DFT results

[r2SCAN molecular dynamics] carborundum (space group P6_3mc), C PKA, 4H polytype, PKA on one of the inequivalent sites, coordinated by 4 Si, 192-atom supercell at 0 K, recoil direction about 3° from [0001] and 68° from the direction to a bonded neighbor, impact parameter 0.2 Å with the Si atom 3.1 Å ahead: maximum PKA displacement at a recoil energy of 35.7 eV = 2.09 Å, maximum PKA displacement at a recoil energy of 42.8 eV = 2.16 Å, maximum PKA displacement at a recoil energy of 51.4 eV = 2.22 Å, maximum PKA displacement at a recoil energy of 61.6 eV = 2.28 Å, maximum PKA displacement at a recoil energy of 74 eV = 2.34 Å, maximum PKA displacement at a recoil energy of 88.7 eV = 2.65 Å
[r2SCAN+rVV10 on rescaled r2SCAN geometries] hafnium metal (space group P6_3/mmc), Cl–vacancy complex, relative to the vacancy-free host, Cl adjacent to 5 Hf, HCl as Cl source and H2 as by-product (remark: not checked against measurements): E_sol (no ZPE) = 1.53 eV, solution energy including r2SCAN zero-point energy = 1.53 eV
[HISS] monoclinic hafnium(IV) oxide, tungsten substitutional on hafnium paired with a silicon substitutional on hafnium, μ_tot(q = +1) = 1 μB, μ_tot(q = 0) = 2 μB, q = +1 in a metastable atomic configuration (remark: such values missed their lab check): 0 K emission peak width (FWHM) for capture of a CBM electron by the +1 charge state = 0.57 eV
[rev-vdW-DF2] β-Si3N4(10-10) with 4.5 NH2 and 4.5 NH per nm², band of the rock of CH3 bonded to N (the highest in wavenumber of 3 such; 3 modes per cell) at the reacting site after the step N-H* + Hf(NMe2)4 → N-Hf(NMe2)3* + HNMe2, 1.3 nm² cell (remark: such values missed their lab check in r2SCAN+rVV10; the product may have lower forms): mean harmonic wavenumber weighted by IR intensity = 1230 cm-1
[hybrid DFT (HSE06)] indium monoantimonide, ruthenium substitutional on indium (remark: an unsure finite-size correction; this method missed its lab check on levels): ZPL (h⁺ capture at q = 0) = 0.20 eV
[PBE0-D3(BJ) on r2SCAN+rVV10 geometries] amorphous GeSe2, reaction Se-Se + CH3OH → Se-OCH3 + H-Se of one molecule with one Se-Se bond, lowest found in a search over such bonds (remark: the same calculation in r2SCAN+rVV10 missed its lab check on reaction energies; a learned potential made the glass): reaction energy relative to the gas-phase molecule and the pristine glass (negative = exothermic) = 0.77 eV
[PBE0-D3(BJ)/SMD//B3LYP-D4] hydrolytic scission of the Si–C bond of Si(OH)2F–CH3, a molecular model of low-k organosilicate glass, promoted by ethylenediamine (EDA) in water, 3 additional explicit water molecules, 1 M etchant, associative mechanism (remark: this method missed its lab check; the change with temperature is unreliable): decadic logarithm of the Eyring–Polanyi rate per bond in s⁻¹ at 80 °C with etchant at 1 mol dm⁻³ = -7.7
[PBEsol on HSE06 geometries] rutile SnO2 (space group P42/mnm), Ga on Sn's site next to Ga on Sn's site, charge -1, spin 1/2, about Cs symmetry, nucleus: Sn with 6 O at 2.05 to 2.09 Å, 3.76 Å from the atom with the most spin: integrated spin magnetization in the atom's Voronoi volume = -0.001 electrons
[rev-vdW-DF2] the reaction Ni(CH2CHCH2)(Cp)* → Ni(CH2CHCH)(Cp)* + H* on Si-terminated NiSi2(111) precovered with 2.6 N(CH3)2 per nm², 1.15 nm² cell (remark: this method missed its lab check on clean surfaces' barriers): E_TS − E_IS, with the adsorbed reactant as initial state = 1.40 eV, E_a,app (from the gas-phase reactant) = 0.13 eV
[r2SCAN on HSE06 geometries] h-boron nitride, boron vacancy paired with nitrogen on the boron site, at the measured lattice, charge 0, spin 1/2, about Cs symmetry, nucleus: N with 2 B at 1.39 Å, with the most spin (remark: in a test radical the isotropic part was over 25% off the all-electron value): isotropic ¹⁴N hfcc = 110 MHz, nitrogen-14 anisotropic hyperfine parameter (A∥ − a)/2 = 24.6 MHz
[PBEsol ΔSCF on r2SCAN+rVV10 geometries] Si(100)-(2×1) with one OH and one H coadsorbed on each dimer in a non-alternating arrangement along the row, N atom (in C12H31MoN4; bonded to 2 C and Mo; accepting an H bond from O) of reacted Mo(NtBu)2(NMe2)2 (turned into C12H31MoN4 (with H from the slab, on O)), adsorbed at a surface density of 0.42 × 10¹⁴ per cm² (remark: not checked against measurements; the surface is metastable, as it has a lower form; other products may be lower): N 1s CLS relative to N bonded to 2 C and one Mo in free bis(tert-butylimido)bis(dimethylamido)molybdenum = -0.75 eV
[HSE06 on r2SCAN geometries] amorphous-phase In2O3, O atom (bonded to 4 In; 2.75 Å from the defect) at an O vacancy holding one H (charge +1; as H on metal; the missing O was bonded to 3 In; nearest metals In at 2.1 Å, In at 2.2 Å, In at 2.3 Å, In at 3.1 Å and In at 3.2 Å) (remark: such values missed their lab check; a learned potential made the glass): ¹⁷O quadrupole coupling constant (C_Q) = -2.45 MHz
[DFT (r2SCAN)] beta-gallium sesquioxide, titanium substitutional on gallium paired with a lithium substitutional on gallium, -1 charge state, on the gallium site with 6 oxygen neighbors between 1.94 and 2.07 Å: mean Bader charge on 2 O atoms at 3.3 Å from the defect centre = -1.29 e, Bader charge on a single O atom at 3.4 Å from the defect centre = -1.31 e, Bader charge on a single O atom at 3.5 Å from the defect centre = -1.32 e, Bader charge on a single Ga atom at 4.0 Å from the defect centre = 2.00 e, Bader charge on a single Ga atom at 4.1 Å from the defect centre = 1.89 e, Bader charge on a single Ga atom at 4.4 Å from the defect centre = 1.99 e
[DD-PBE0 on HSE06 geometries] magnesium monoxide, titanium substitutional on magnesium paired with a boron substitutional on magnesium, charge 0, spin 3/2, about C1 symmetry, nucleus: Ti with 6 O at 2.08 to 2.26 Å, part of the defect and with the most spin (remark: transition-metal guests' couplings missed their lab check; a state with opposed spins is lower; the ground state is unsure; the orbital term is left out, and may be large): axial component of the ⁴⁷Ti hyperfine tensor, (A∥ − a_iso)/2 = -5.11 MHz
[hybrid DFT (HSE06)] cubic Y2O3 (space group Ia-3), Ti on Y's site, in its lowest form at each charge (remark: not checked against measurements): trap level E_t − E_v (1+/0) = 3.68 eV, pressure derivative of the (+1/0) level position above the valence-band maximum = 29 meV/GPa, pressure derivative of the (+1/0) level depth below the conduction-band minimum = 0 meV/GPa
[LAK on r2SCAN geometries] amorphous indium zinc oxide with an atomic In:Zn ratio of 1:1, O atom (bonded to 2 In and 2 Zn; 3.86 Å from the defect) at interstitial H (charge +1; as a hydroxyl; nearest metals Zn at 2.3 Å, Zn at 2.3 Å, Zn at 2.6 Å, In at 2.6 Å and In at 2.8 Å) (remark: such values missed their lab check; a learned potential made the glass): ¹⁷O quadrupole coupling constant (C_Q) = -1.79 MHz